crystal; case; functional; remark; result
amorphous oxide with a metal composition of In:Ga:Zn = 1:3:2; "O atom (bonded to 1 In and 2 Ga; 3.11 Å from the defect) at an O vacancy (charge 0; the missing O was bonded to 2 Ga and 1 Zn; nearest metals Ga at 1.6 Å, Ga at 1.7 Å, Zn at 1.8 Å, Ga at 3.7 Å and Zn at 3.9 Å)"; r²SCAN; "such values missed their lab check; a learned potential made the glass"; "¹⁷O quadrupole coupling C_Q (eQV_zz/h) 4.66 MHz; quadrupolar asymmetry 0.89"
CH3 substituting for N in freestanding monolayer h-BN; -; HSE06; "the same atoms are lower as another defect; such values missed their lab check"; "transition level (2+/0) above Ev -0.75 eV; ε(+2/0) − E_vac -7.32 eV; transition level (0/2−) above Ev 5.86 eV; ε(0/-2) − E_vac -0.71 eV"
gaseous Si(NMe2)(OMe)2; name: (dimethylamido)dimethoxosilicon; ωB97X-D3(BJ); -; zero point energy (ZPE) 4.595 eV
self-standing TiO2(100) film of 6 cationic layers derived from the bulk brookite structure; indexed on a 9.2 × 5.4 × 5.1 Å cell, in-plane lattice relaxed, with areas as cut, bare; r2SCAN+rVV10; "not checked against measurements; these methods wrongly put other TiO2 phases below rutile"; "formation energy from the bulk rutile polymorph (P42/mnm) 364.0 meV per cation; ΔE_bulk of the parent crystal vs. rutile (P42/mnm) -15.8 meV per cation"